ωB97X-D3(BJ) run on gaseous TeO2(OH)⁺, singlet, rearranged, cation of: hydroxodioxotellurium finished: shortest Te–O distance = 1.849 Å
ωB97X-D3(BJ) run on gaseous TeO2Cl⁺, singlet, rearranged, cation of: chlorodioxotellurium finished: shortest Te–O distance = 1.735 Å, r(Te-Cl) = 3.009 Å
ωB97X-D3(BJ) run on gaseous TeO2(OH)2⁺, doublet, cation of: dihydroxodioxotellurium finished: shortest Te–O bond length (central atom to ligand) = 1.751 Å, maximum centre-to-ligand Te–O distance = 1.907 Å, smallest O–Te–O valence angle = 94 degrees, maximum O-Te-O angle = 121 degrees